Simulation summary

| crystal | symmetry | functional | remark | energy of mixing from CdO and ZnO in the Fm-3m structure [meV/atom] |
|---|---|---|---|---|
| ZnCd3O4 | Pm-3m | GGA-PBEsol | doubtful: the cell and its end members may not have kept one structure | 72.24 |
| ZnCdO2 | P4/mmm | GGA-PBE | doubtful: the cell and its end members may not have kept one structure | 101.6 |